Calculated properties

| Crystal | Space group | System | Theory | Theoretical lowest direct band-gap energy E<sub>dir</sub> [eV] |
|---|---|---|---|---|
| PbBaF<sub>6</sub> | R-3 | (11-20) face, 7.4 Å film | sX-LDA | 5.632 |
| AlRbO<sub>2</sub> | I-42d | (110) face, 15.8 Å film | HSE12s | 4.581 |
| NbRb<sub>2</sub>O<sub>3</sub>F | - | (100) thin film, about 10 Å thick, with Na for the outermost Rb | optB88-vdW | 1.579 |
| SrNaAs | F-43m | - | HISS+SOC | 2.326 |
| PdLiH | P4/mmm | (110) face, 3.9 Å film | DFT-HSE06 | 0.347 |
| SrHSBr | P63mc | - | DFT-HSE06 | 5.157 |
| BiBaK | P6<sub>3</sub>/mmc | (11-20) face, 12.1 Å film | DFT-HSE06 | 0.314 |
| Zn<sub>4</sub>CdS<sub>2</sub>Se<sub>3</sub> | R3m | (11-20) face, 4.0 Å film | DFT-HSE06 | 3.398 |
| Ag<sub>4</sub>SiO<sub>4</sub> | P4<sub>2</sub>/n | (001) face, 9.3 Å film | HSE12s | 1.536 |
| CdHgTe2 | Pnma | (001) surface, 12.1 Å film | DFT-HSE06 | 1.502 |
| ScBN<sub>2</sub> | P3m1 | (11-20) face, 6.1 Å film | vdW-DF-cx | 1.405 |
| SnPb<sub>5</sub>S<sub>4</sub>Se<sub>2</sub> | P-3m1 | (10-10) face, 3.6 Å film | DFT-HSE06 | 1.436 |